Computed values

Crystal  Space group  System  Functional  Remark  Result
(11-20) ScPdGa surface  P-6m2, no. 187  10.9-Å-thick slab  DFT-r2SCAN  -  theoretical band gap E<sub>g</sub> 0.00 eV
ScMnPt<sub>2</sub>  P4/mmm, no. 123  Mo<sub>Mn</sub> center, 1 of 8 replaced  DFT-r2SCAN  -  density of states N(E) averaged over approximately E<sub>F</sub> ± 0.4 eV 0.341 states/eV per atom; spin polarization near the Fermi level -54.68 %; largest local spin magnetic moment μ<sub>spin</sub> 4.158 μ_B
(110) TiPd<sub>4</sub> surface  I4/m, no. 87  4.4-Å-thick slab  DFT-r2SCAN  -  work function 4.72 eV
(010) Ti<sub>5</sub>WGe<sub>2</sub>Si<sub>2</sub> surface  Cmmm, no. 65  6.5-Å-thick slab  HISS  -  theoretical band gap E<sub>g</sub> 0.00 eV
PbGe<sub>2</sub>Br<sub>6</sub>  -  V<sub>Br</sub><sup>0</sup> center (next to 2 Ge and 1 Pb) in a sheet, 27 atoms/cell  DFT-PBEsol  doubtful  total spin moment per cell 0.500 μ_B; largest local spin magnetic moment μ<sub>spin</sub> 0.091 μ_B
PtAl<sub>4</sub>Ge  -  (101) surface slab, thickness: approx. 14 Å, indexing: ordered cell  DFT-HSE06  doubtful  work function 3.98 eV
(11-20) Ni<sub>2</sub>AuSn<sub>4</sub> surface  R-3m, no. 166  4.2-Å-thick slab  r2SCAN+rVV10  -  work function 4.57 eV
Pb<sub>2</sub>SeO<sub>4</sub>F<sub>2</sub>  C2/c, no. 15  -  SevenNet-0 (machine-learned potential)  -  lowest zone-center optical phonon frequency (negative if imaginary) 29.32 cm⁻¹
Ca<sub>2</sub>Mn<sub>2</sub>CuNiAs<sub>4</sub>  I2<sub>1</sub>2<sub>1</sub>2<sub>1</sub>, no. 24  -  DFT-r2SCAN  -  net magnetic moment μ 0.79 μ_B/atom
beta-Sr2SiO4  P21/c  Ag substituting for Sr (8-fold site), 1 in 8  r2SCAN+D3(BJ)  -  energy of substitution 7.94 eV
Rb<sub>4</sub>BeP<sub>2</sub>  -  (11-20) surface slab, thickness: approx. 9 Å, indexing: ordered cell  DFT-r2SCAN  -  E<sub>vac</sub> − E<sub>CBM</sub> 1.91 eV
Ca<sub>2</sub>GeS<sub>4</sub>  P2<sub>1</sub>, no. 4  -  HISS  -  theoretical largest energy gap near the Fermi level 4.111 eV; theoretical energy gap between occupied and unoccupied states 4.111 eV